[DFT-r2SCAN] Fe2Pd3Cu (P4/mmm), on the lattice of Fe2Pd3Au: magnetic moment = 1.2 μB per atom
[DFT-PBEsol] HfVP (P-62m): magnetic moment = 0.3 μB per atom
[DFT-PBEsol] CrIr3 (P2/m) (remark: not the ground state; doubtful: it relaxed to a cell whose proportions differ from the given one's by over 8%): magnetic moment = 0.0 μB per atom
[DFT-HSE06] NbCo5 (Cmmm) (remark: doubtful: the cell isn't fully relaxed): magnetic moment = 1.4 μB per atom
[DFT (LDA)] Mn2BiS (C2/m): magnetic moment = 2.1 μB per atom
[PBEsol+SOC] α-Sr2VO4 (I4/mmm), +2.4% biaxial strain in the (100) plane: magnetic moment = 0.1 μB per atom
[SCAN+rVV10] NdHI2 (P63/mmc), on the lattice of LaHI2: magnetic moment = 0.8 μB per atom
[r²SCAN+rVV10] Hf2CrMn3 (R-3m), -0.75% uniaxial strain parallel to [1-100] (remark: doubtful): magnetic moment = 0.6 μB per atom